InGa2Te2Se (Cm), +3% biaxial strain in the (001) plane by r²SCAN+D3(BJ) (remark: without LO-TO splitting) -> maximum zone-center phonon frequency (no LO-TO splitting) 276 1/cm